Simulation summary

crystal & symmetry & method & remark & formation energy [eV/atom] \\
\hline
Mg$_{3}$CaO$_{4}$ & Pmmm & PBEsol & - & -2.8 \\
Co2LiSn & Fm-3m & r2SCAN & - & 0.1 \\
Ag$_{2}$CuAl & P4mm & PBEsol & - & -0.1 \\
ZrGe$_{5}$N$_{8}$ & R-3m & PET-MAD-S 1.6+D3(BJ) (machine-learned potential) & - & -0.3 \\
AgZn2BO4 & I-42m & PBEsol & - & -1.5 \\
Au$_{3}$SbSe$_{4}$ & I-42m & PBEsol+D3 & doubtful: it includes the strain energy of another functional's geometry & 0.1 \\
CaHg$_{2}$Sb$_{2}$ & P-3m1 & PET-OMAD-S (machine-learned potential) & - & -0.3 \\
strontium zincate & Pnma & r2SCAN+D4 & doubtful: it includes the strain energy of another functional's geometry & -2.4 \\
BeCd$_{2}$Hg$_{2}$Se$_{5}$ & I-4m2 & r2SCAN+SOC & - & -0.5 \\
Nb$_{3}$Mo$_{5}$ & Amm2 & AM05 & - & -0.1 \\
B$_{2}$Al$_{4}$N$_{5}$P & P3m1 & BEEF-vdW & - & -0.7 \\
ZnPtNi$_{2}$N & P4/mmm & MACE-MPA-0 (machine-learned potential) & - & 0.0 \\
Mg$_{2}$AsSbO$_{6}$ & R-3 & RPA@r2SCAN & - & -1.9 \\
ReNb$_{2}$S$_{2}$Se$_{4}$ & P3m1 & r2SCAN+rVV10 & - & -0.7 \\
VRe & Pm-3m & HSE06 & - & -0.5 \\
Au2InSn3 & P-4m2 & SOGGA & - & -0.2 \\
Ga$_{7}$N$_{3}$Sb$_{4}$ & R3 & r2SCAN & - & -0.1 \\
Nb$_{3}$SnS$_{8}$ & P-3m1 & r2SCAN+D3(BJ) & - & -1.0 \\
BaCaTe2 & P4/mmm & PET-OMat-S (machine-learned potential) & - & -1.6 \\
Sr3BeN2O & P4/mmm & TPSS & doubtful: it includes the strain energy of another functional's geometry & -1.4 \\
Zn$_{2}$SeTe & P3m1 & PBEsol+D3 & - & -0.5 \\
silver orthothiophosphate & P-43m & PET-OMAD-S (machine-learned potential) & - & -0.2 \\
Y$_{2}$PtNi & P4/mmm & rev-vdW-DF2 & - & -0.8 \\
Ca$_{4}$Pt & P2/m & HSE06 & - & -0.4 \\
In$_{2}$Ga$_{3}$As$_{4}$Sb & R3m & PBEsol & - & -0.2 \\
CaHP & Pnma & r2SCAN & - & -0.9 \\
SrMg2Se3 & Immm & PET-MAD-S 1.6 (machine-learned potential) & - & -1.7 \\
MgAl2Se4 & I-4 & PBEsol & - & -1.0 \\
CuAgAl$_{2}$S$_{2}$Se$_{2}$ & P1 & r2SCAN & - & -0.8 \\
PdPt$_{3}$Ag & C2/c & r2SCAN & - & 0.0 \\
In$_{4}$AlAs$_{5}$ & Imm2 & PET-MAD-S 1.6 (machine-learned potential) & - & -0.4 \\
ScTiFe$_{4}$ & F-43m & BEEF-vdW & doubtful & -0.3 \\